Ba3Ta2O8 in I41/a
functional: r²SCAN
density: 7.23 g/cm³
energy above competing phases: 121 meV/atom
cohesive energy: 6.60 eV/atom

LuAuO2 in R-3m
functional: r²SCAN
density: 10.74 g/cm³
energy above competing phases: 58 meV/atom
cohesive energy: 5.78 eV/atom